{"formula": "VTaTiB₆", "sg": "P6̄m2, No. 187", "xc": "r²SCAN", "bulk modulus [GPa]": 271}
{"formula": "CuAl2-type NiZr₂", "xc": "r²SCAN", "bulk modulus [GPa]": 123, "measured": "bulk modulus = 119 GPa (CuAl2 type (C16), extrapolated to 0 K)"}
{"formula": "CsCl-type nickel beryllide", "xc": "r²SCAN", "bulk modulus [GPa]": 199}
{"formula": "Be₂OsNi₂Pa", "sg": "Cmmm, No. 65", "xc": "LDA", "bulk modulus [GPa]": 210}